{"formula": "CdBeSe2", "sg": "I-42d", "xc": "DFT-r2SCAN", "low-frequency dielectric constant": 9}
{"formula": "gallium monoxide", "sg": "Imm2", "xc": "DFT-r2SCAN", "low-frequency dielectric constant": 8}
{"formula": "YScO3", "sg": "R-3", "xc": "DFT-r2SCAN", "low-frequency dielectric constant": 17, "observed": "YScO3 (amorphous): static permittivity = 17 (film)"}
{"formula": "SnGeMoO6", "sg": "P4_2nm", "xc": "r²SCAN and HSE06", "low-frequency dielectric constant": 16}
{"formula": "SrY2PdO5", "sg": "P4/mbm", "xc": "DFT-r2SCAN", "remark": "has imaginary modes", "low-frequency dielectric constant": 48}
{"formula": "CeOCl", "sg": "P4/nmm", "xc": "r²SCAN+U and HSE06", "low-frequency dielectric constant": 16}
{"formula": "gallium iodate", "sg": "P6_3", "xc": "DFT-r2SCAN", "low-frequency dielectric constant": 8}
{"formula": "Sr2P6O17", "sg": "P21", "xc": "DFT-r2SCAN", "low-frequency dielectric constant": 6}
{"formula": "BiAlBr6", "sg": "P-1", "xc": "r²SCAN and r²SCAN+rVV10", "low-frequency dielectric constant": 8}
{"formula": "Ca4Ru2O9", "sg": "P21/c", "xc": "r²SCAN and HSE06", "low-frequency dielectric constant": 20}
{"formula": "CaFe2O4-type Gd2BaO4", "xc": "DFT-PBEsol", "low-frequency dielectric constant": 22}
{"formula": "NASICON-type silver zirconium phosphate", "xc": "DFT-r2SCAN", "low-frequency dielectric constant": 13}
{"formula": "PtCa4O6", "sg": "R-3c", "xc": "DFT-r2SCAN", "low-frequency dielectric constant": 15}
{"formula": "ErRbO2", "sg": "R-3m", "xc": "DFT-r2SCAN", "low-frequency dielectric constant": 14}
{"formula": "Sr3Fe2MoO9", "sg": "C2/m", "xc": "r²SCAN+U and PBEsol+U", "low-frequency dielectric constant": 50}
{"formula": "CrRb2F6", "sg": "Fm-3m", "xc": "r²SCAN+U and HSE06", "low-frequency dielectric constant": 5}